Compound & Symmetry & Case & Theory & Remark & Result \\
\hline
TlIO₃ & R3m, No. 160 & - & hybrid DFT (HSE06) & doubtful: two programs disagree under PBEsol & mean distance to the nearest neighbour 2.026 Å \\
MgCdCu₂ & Fm3̄m, No. 225 & - & hybrid DFT (HSE06) & - & lowest optical phonon at the zone centre (negative if imaginary) 104.9 cm⁻¹ \\
RbBiSTe & R3m, No. 160 & - & DFT-PBEsol & - & static permittivity 31.4 \\
MoFeCoPb & F4̄3m, No. 216 & at the lattice parameters of CrFeCoPb & DFT-PBEsol & - & density of states within about 0.2 eV of the Fermi level 0.882 states/eV per atom; mean Fermi velocity 2.006 10⁵ m/s; spin polarisation near the Fermi level 56.76 %; largest spin moment on one atom 1.290 μB \\
PdB & P-3m1 & - & DFT (LDA) & - & volume 10.6 Å³/atom \\
W₇Cu & C2/m, No. 12 & - & SevenNet-0 (machine-learned potential) & without LO-TO splitting & top optical phonon 192 cm-1 \\
Ba2MnZn2P2O2 & I4/mmm & on the lattice of Ba2MnZn2As2O2 & DFT (r2SCAN) & - & lowest optical phonon at the zone centre (negative if imaginary) 60.19 cm⁻¹ \\
ScZrN₂ & P4/mmm, No. 123 & -1.5% [110] uniaxial strain, lateral dimensions fixed & HISS & - & calculated band gap 0.00 eV \\
Sn₃SeTeS & C2, No. 5 & - & N12 & doubtful: the cells may differ in a second way, such as a distortion that only some of them made, so their differences needn't come from the stated change & volume 28.0 Å³/atom \\
Cd2Hg2SSe2Te & Amm2 & - & WC & doubtful: it includes the strain energy of another functional's geometry & energy of formation -0.34 eV/atom \\
ZrTiGe₂O₈ & Immm, No. 71 & - & MACE-MPA-0 (machine-learned potential) & - & energy of formation -2.51 eV/atom \\
ReMoS₃Te & P3m1, No. 156 & at 6 GPa & r2SCAN+D3(BJ) & - & density of states within about 0.2 eV of the Fermi level 0.347 states/eV per atom \\